1. oxidation of the Ge-Ge bond of cluster-model germanium, Ge(GeH3)2(OH)-GeH3, by H2O2 with added HF in water, 3 additional explicit water molecules, 1 M preassociated etchant, stepwise oxidation: PBE0-D3(BJ)/SMD//B3LYP-D4 (remark: this method missed its lab check; the change with temperature is unreliable; ωB97M-V's barriers for Ge and SiGe are far above those from measured etch rates) log10 of the Eyring rate per bond in s⁻¹ (80 °C, 1 mol/L of preassociated etchant) -7.4
2. the aqueous cleavage of the Si-O bond of Si(OH)3-OH by water (helped by ethylenediamine), 3 further explicit waters, etchant at 1 mol/L, associative path: LC-ωPBE-D3(BJ)/SMD//B3LYP-D4 (remark: this method missed its lab check; the change with temperature is unreliable) log10 of the Eyring rate per bond in s⁻¹ (80 °C, 1 mol/L of etchant) 3.6
3. rupture of the silicon–carbon bond of the low-k organosilicate model compound Si(OH)2F-CH3 by the combined action of HF and H3O⁺ in an aqueous medium, with 3 extra water molecules treated explicitly, 1 mol L⁻¹ preassembled etchant, via an associative pathway: LC-ωPBE-D3(BJ)/SMD//B3LYP-D4 (remark: this method missed its lab check; the change with temperature is unreliable) log10 of the Eyring rate per bond in s⁻¹ (80 °C, 1 mol/L of preassociated etchant) -11.6
4. aqueous Si-O scission with F⁻ as the etching species (SiF3-OSi(OH)3 cluster for SiO2), associative pathway, 4 additional explicit waters, etchant concentration 1 mol/L: r2SCAN-D4/SMD//B3LYP-D4 (remark: this method missed its lab check; the change with temperature is unreliable) log10 of the Eyring rate per bond in s⁻¹ (80 °C, 1 mol/L of etchant) 7.3
5. Al–N bond cleavage in AlF2(H2O)-NHAl(OH)2(H2O) (a cluster model of AlN) by H3PO4 in aqueous solution, with 3 extra explicit water molecules and 1 M etchant, route where the new group first attaches to the metal: r2SCAN-D4/SMD//B3LYP-D4 (remark: this method missed its lab check; the change with temperature is unreliable; rough, as its top isn't a saddle; the metal has fewer neighbors than in many solids, so may react far more easily than its film; the metal may hold too few waters; ωB97M-V's barriers on metals are below measured ones; forms with a further bridge, which can be much lower, were left out) log10 of the Eyring rate per bond in s⁻¹ (80 °C, 1 mol/L of etchant) 4.8, log10 of the Eyring rate per bond in s⁻¹ (160 °C, 1 mol/L of etchant) 6.6
6. the aqueous cleavage of the Si-N bond of Si(OSiH3)3-NHSiH3 (a cluster model of silicon oxynitride) by OH⁻ with N(CH3)4⁺, 3 further explicit waters, etchant at 1 mol/L, its parts already together, associative path: PBE0-D3(BJ)/SMD//B3LYP-D4 (remark: this method missed its lab check; the change with temperature is unreliable; ωB97M-V's Si-N barriers are far below those from measured etch rates) log10 of the Eyring rate per bond in s⁻¹ (80 °C, 1 mol/L of preassociated etchant) 4.8
7. the aqueous cleavage of the Hf-O bond of Hf(OH)3-OSi(OH)3 (a cluster model of a silicate of Hf) by acid hydrolysis with H3O⁺, 3 further explicit waters, etchant at 1 mol/L, hydrolysis: r2SCAN-D4/SMD//B3LYP-D4 (remark: this method missed its lab check; the change with temperature is unreliable; the metal has fewer neighbors than in many solids, so may react far more easily than its film; the metal may hold too few waters; ωB97M-V's barriers on metals are below measured ones; forms with a further bridge, which can be much lower, were left out) log10 of the Eyring rate per bond in s⁻¹ (80 °C, 1 mol/L of etchant) 4.9, log10 of the Eyring rate per bond in s⁻¹ (160 °C, 1 mol/L of etchant) 6.1
8. Ga-O bond cleavage by HF in aqueous solution in Ga(OH)2(H2O)-OSn(OH)3 (a cluster model for In, Ga, Zn or Sn oxides such as IGZO or ITO), with 3 extra explicit water molecules and 1 M etchant, route where the new group first attaches to the metal: ωB97M-V/C-PCM//B3LYP-D4 (remark: this method missed its lab check; the change with temperature is unreliable; the metal has fewer neighbors than in many solids, so may react far more easily than its film; the metal may hold too few waters; ωB97M-V's barriers on metals are below measured ones; forms with a further bridge, which can be much lower, were left out) log10 of the Eyring rate per bond in s⁻¹ (80 °C, 1 mol/L of etchant) 7.7
9. aqueous Ga-N scission with F⁻ as the etching species (GaCl2(H2O)-NHGa(OH)2(H2O) cluster for GaN), with 3 extra explicit water molecules and 1 M etchant, route where the new group first attaches to the metal: PBE0-D3(BJ)/SMD//B3LYP-D4 (remark: this method missed its lab check; the change with temperature is unreliable; the metal has fewer neighbors than in many solids, so may react far more easily than its film; the metal may hold too few waters; ωB97M-V's barriers on metals are below measured ones; forms with a further bridge, which can be much lower, were left out) log10 of the Eyring rate per bond in s⁻¹ (80 °C, 1 mol/L of etchant) 3.9
10. aqueous Si-N bond rupture in SiF3-N(SiH3)2 (cluster model of Si3N4) through O-attack by NH2OH, associative pathway, 3 additional explicit waters, etchant concentration 1 mol/L: LC-ωPBE-D3(BJ)/SMD//B3LYP-D4 (remark: this method missed its lab check; the change with temperature is unreliable; ωB97M-V's Si-N barriers are far below those from measured etch rates) log10 of the Eyring rate per bond in s⁻¹ (80 °C, 1 mol/L of etchant) 3.3
11. aqueous oxidation of the Si-Si bond of SiF3-SiH2CH3 (a cluster model of carbon-doped silicon) by HO2⁻, 1 M etchant, +3 explicit H2O, multi-step oxidation: ωB97M-V/C-PCM//B3LYP-D4 (remark: this method missed its lab check; the change with temperature is unreliable; another path, with a much lower barrier, may be taken instead) log10 of the Eyring rate per bond in s⁻¹ (80 °C, 1 mol/L of etchant) 7.5
12. aqueous oxidation of the Si-Si bond of SiH2-SiH2 in the ring SiH2(SiH2)5 (a cluster model of amorphous silicon) by H2O2, 1 M etchant, +3 explicit H2O, multi-step oxidation: PBE0-D3(BJ)/SMD//B3LYP-D4 (remark: this method missed its lab check; the change with temperature is unreliable) log10 of the Eyring rate per bond in s⁻¹ (80 °C, 1 mol/L of etchant) -5.6
13. the aqueous cleavage of the Si-Si bond of SiF3-SiH2SiH3 (a cluster model of silicon) by F⁻, 3 further explicit waters, etchant at 1 mol/L, associative path: LC-ωPBE-D3(BJ)/SMD//B3LYP-D4 (remark: this method missed its lab check; the change with temperature is unreliable) log10 of the Eyring rate per bond in s⁻¹ (80 °C, 1 mol/L of etchant) -0.4
14. Si–N bond cleavage in Si(CH3)(NH2)2-NHSiH3 (a cluster model of SiCN) by H2PO4⁻ in aqueous solution, associative pathway, 3 additional explicit waters, etchant concentration 1 mol/L: r2SCAN-D4/SMD//B3LYP-D4 (remark: this method missed its lab check; the change with temperature is unreliable; probably overstates the barrier, as another protonated group would leave first; ωB97M-V's Si-N barriers are far below those from measured etch rates) log10 of the Eyring rate per bond in s⁻¹ (80 °C, 1 mol/L of etchant) 7.0, log10 of the Eyring rate per bond in s⁻¹ (160 °C, 1 mol/L of etchant) 6.8
15. Si-O bond cleavage in Si(C6H5)(OH)2-OSiH3 by OH⁻ in water (cluster model of a low-k film or silane monolayer), associative pathway, 3 additional explicit waters, etchant concentration 1 mol/L: LC-ωPBE-D3(BJ)/SMD//B3LYP-D4 (remark: this method missed its lab check; the change with temperature is unreliable) log10 of the Eyring rate per bond in s⁻¹ (80 °C, 1 mol/L of etchant) 5.5
16. GeH(SiH3)2-H + H2O2 + F⁻ in water, oxidation at the Ge-H bond (cluster model of SiGe), 3 additional explicit water molecules, 1 M preassociated etchant, single-step oxidation: r2SCAN-D4/SMD//B3LYP-D4 (remark: this method missed its lab check; the change with temperature is unreliable; B3LYP-D4 and ωB97M-V disagree, so the saddle may be misplaced; ωB97M-V's barriers for Ge and SiGe are far above those from measured etch rates) log10 of the Eyring rate per bond in s⁻¹ (80 °C, 1 mol/L of preassociated etchant) -2.1
17. the aqueous cleavage of the Zn-O bond of Zn(OH)(H2O)2-OZn(OH)(H2O)2 (a cluster model of an oxide of In, Ga, Zn or Sn, such as IGZO or ITO) by oxalic acid, 3 further explicit waters, etchant at 1 mol/L, a path on which the metal first binds the new group: LC-ωPBE-D3(BJ)/SMD//B3LYP-D4 (remark: this method missed its lab check; the change with temperature is unreliable; the metal has fewer neighbors than in many solids, so may react far more easily than its film; the metal may hold too few waters; ωB97M-V's barriers on metals are below measured ones; forms with a further bridge, which can be much lower, were left out) log10 of the Eyring rate per bond in s⁻¹ (80 °C, 1 mol/L of etchant) 8.5
18. splitting of the germanium model compound Ge(GeH3)2F-GeH3 at the Ge-Ge bond by the OH⁻ anion in water, associative pathway, 3 additional explicit waters, etchant concentration 1 mol/L: r2SCAN-D4/SMD//B3LYP-D4 (remark: this method missed its lab check; the change with temperature is unreliable; ωB97M-V's barriers for Ge and SiGe are far above those from measured etch rates) log10 of the Eyring rate per bond in s⁻¹ (80 °C, 1 mol/L of etchant) 0.9
19. aqueous cleavage of the In-O bond of In(OH)2(H2O)-OSn(OH)3 (a cluster model of an oxide of In, Ga, Zn or Sn, such as IGZO or ITO) by water, hydrolysis in pure H₂O, 3 explicit waters in addition to the reactants: LC-ωPBE-D3(BJ)/SMD//B3LYP-D4 (remark: this method missed its lab check; the change with temperature is unreliable; the metal has fewer neighbors than in many solids, so may react far more easily than its film; the metal may hold too few waters; ωB97M-V's barriers on metals are below measured ones; forms with a further bridge, which can be much lower, were left out) log10 of the Eyring rate per bond in s⁻¹ (80 °C, in pure water) 5.8, log10 of the Eyring rate per bond in s⁻¹ (160 °C, in pure water) 7.0
20. rupture of the In–O linkage of In(OH)2(H2O)–OSi(OH)3 (a molecular model of indium silicate) on reaction with H3PO4 in water, with 3 extra explicit water molecules and 1 M etchant, route where the new group first attaches to the metal: r2SCAN-D4/SMD//B3LYP-D4 (remark: this method missed its lab check; the change with temperature is unreliable; the metal has fewer neighbors than in many solids, so may react far more easily than its film; the metal may hold too few waters; ωB97M-V's barriers on metals are below measured ones; forms with a further bridge, which can be much lower, were left out) log10 of the Eyring rate per bond in s⁻¹ (80 °C, 1 mol/L of etchant) 5.9, log10 of the Eyring rate per bond in s⁻¹ (160 °C, 1 mol/L of etchant) 7.4
21. Cd–S bond cleavage in Cd(OH)(H2O)2-SH (a cluster model of CdS) by OH⁻ in aqueous solution, hydrolytic pathway, 1 M etchant, 3 added explicit waters: ωB97M-V/C-PCM//B3LYP-D4 (remark: this method missed its lab check; the change with temperature is unreliable; the metal has fewer neighbors than in many solids, so may react far more easily than its film; the metal may hold too few waters; ωB97M-V's barriers on metals are below measured ones) log10 of the Eyring rate per bond in s⁻¹ (80 °C, 1 mol/L of etchant) 2.8
22. aqueous oxidation of the Si-H bond of Si(CH3)3-H (a cluster model of hydrogen-rich SiC or SiCO) by H2O2, 3 additional explicit water molecules, 1 M etchant, single-step oxidation: LC-ωPBE-D3(BJ)/SMD//B3LYP-D4 (remark: this method missed its lab check; the change with temperature is unreliable; B3LYP-D4 and ωB97M-V disagree, so the saddle may be misplaced) log10 of the Eyring rate per bond in s⁻¹ (80 °C, 1 mol/L of etchant) -16.1
23. the aqueous oxidation of the Si-Si bond of SiF3-SiH3 (a cluster model of silicon) by ClO⁻, 3 further explicit waters, etchant at 1 mol/L, multistep oxidation: ωB97M-V/C-PCM//B3LYP-D4 (remark: this method missed its lab check; the change with temperature is unreliable; only the oxidant's O transfer was searched, and its Cl transfer may be much faster) log10 of the Eyring rate per bond in s⁻¹ (80 °C, 1 mol/L of etchant) 3.6
24. Si-N bond scission by aqueous NH3 in Si(OH)3-NH2 (a model cluster for Si3N4), associative pathway, 3 additional explicit waters, etchant concentration 1 mol/L: ωB97M-V/C-PCM//B3LYP-D4 (remark: this method missed its lab check; the change with temperature is unreliable; ωB97M-V's Si-N barriers are far below those from measured etch rates) log10 of the Eyring rate per bond in s⁻¹ (80 °C, 1 mol/L of etchant) 2.5